Calculated properties

gaseous GaF2(NMe2) by rev-vdW-DF2//r2SCAN+rVV10 (remark: only r2SCAN+rVV10 has a lab check's verdict) → association energy of two monomers per dimer, negative if bound -2.40 eV